Calculated properties

| crystal | space group | functional | atomic volume [Å³/atom] |
|---|---|---|---|
| Bi3SbSe3Te3 | No. 160 | r2SCAN+rVV10 | 31.3 |